1. CaCd2Pt (space group Pnma, #62): r2SCAN volume 22.4 Å^3/atom
2. BaZnGeSe4 (space group I222): r2SCAN net magnetic moment μ 0.00 μB/atom
3. AsSY (space group Pnma, #62): r2SCAN+rVV10 volume 20.6 Å^3/atom
4. K2TeI6 (space group P21/c): r2SCAN+rVV10, averaged at 300 K average hole effective mass 1.56 m_0